First-principles data

formula  space group  functional  result
Zn5Pd2Y4  P2/m  r²SCAN  distance between nearest zinc atoms 2.59 Å; d_NN(Pd–Zn) 2.70 Å; d_NN(Y–Pd) 2.82 Å
Al4GaBa2Ge3  P-4m2  r²SCAN  d_NN(Al–Ge) 2.66 Å; d_NN(Ga–Al) 2.66 Å; d_NN(Ba–Ga) 3.43 Å
IrCa3Ba  P63/mmc  r²SCAN  d_NN(Ca–Ir) 2.79 Å; d_NN(Ba–Ca) 4.07 Å
UBa2Na3O6  C2/m  r2SCAN+U  d_NN(U–O) 2.17 Å; d_NN(Na–O) 2.37 Å; d_NN(Ba–O) 2.66 Å
Al2Ga2Ag  R-3m  r²SCAN  d_NN(Ag–Al) 2.84 Å; d_NN(Ga–Al) 2.85 Å
Cu3IrMg4  P4/mmm  r²SCAN  d_NN(Mg–Cu) 2.68 Å; d_NN(Mg–Ir) 2.68 Å
InGdSe2  R-3m  r2SCAN+rVV10  d_NN(Gd–Se) 2.89 Å; d_NN(In–Se) 3.26 Å
Ti2LaSr2O7  Cm  r2SCAN+U  d_NN(Ti–O) 1.87 Å; d_NN(La–O) 2.30 Å; d_NN(Sr–O) 2.45 Å